With rev-vdW-DF2, we obtain for the Mo(CH₂CHCHCH₂)(CH₂CHCHCH) adsorbate on Mo(110) a net QTAIM charge on the adsorbate of -2.07 e, an adsorption-induced work function shift Δφ for a surface area of 1.12 nm² per adsorbate of -1.09 eV and a harmonic ν_max of the adsorbate of 3043 cm-1. With r2SCAN+rVV10, we obtain for BuOH adsorbed on amorphous SiO2 with 2.1 OSiMe3 and 2.1 OH per nm² (coverage 0.69 per nm², intact) (remark: distant slab atoms move, so it may depend on the cell's size; one small patch, and a learned potential made the glass; the surface is metastable, as it has a lower form) a net atoms-in-molecules (Bader) charge on the adsorbate of 0.02 e and a ΔE_vac on adsorption of -0.27 eV.